{"formula": "wurtzite zinc(II) oxide", "sg": "P6₃mc, #186", "xc": "DFT (r2SCAN)", "sound velocity, longitudinal [km s⁻¹]": 6.03, "transverse elastic wave velocity [km s⁻¹]": 2.75, "Debye temperature (ΘD) [K]": 404, "observed": "longitudinal speed of sound 6.34 km/s, transverse speed of sound 3 km/s, Debye temperature 416 K (wurtzite, extrapolated to 0 K)"}
{"formula": "face-centered cubic elemental silver", "xc": "DFT (LDA)", "sound velocity, longitudinal [km s⁻¹]": 4.13, "transverse elastic wave velocity [km s⁻¹]": 1.85, "Debye temperature (ΘD) [K]": 244, "observed": "longitudinal speed of sound 3.63 km/s (ultrasonic), transverse speed of sound 1.6 km/s (isotropic), Debye temperature 215 K (fcc, 298 K)"}
{"formula": "CsCl-type CsBr", "sg": "Pm-3m", "xc": "SCAN", "sound velocity, longitudinal [km s⁻¹]": 2.57, "transverse elastic wave velocity [km s⁻¹]": 1.48, "Debye temperature (ΘD) [K]": 143, "observed": "longitudinal speed of sound 2.478 km/s (CsCl type, single crystal, 298 K, Hill average of single-crystal constants, ultrasonic pulse), transverse speed of sound 1.413 km/s (CsCl type, single crystal, 286 K, Hill average of single-crystal constants, ultrasonic pulse), Debye temperature 148.8 K"}
{"formula": "fluorite-type LuH2", "sg": "Fm-3m", "xc": "r2SCAN+rVV10", "sound velocity, longitudinal [km s⁻¹]": 4.47, "transverse elastic wave velocity [km s⁻¹]": 2.67, "Debye temperature (ΘD) [K]": 402, "observed": "Debye temperature 361 K"}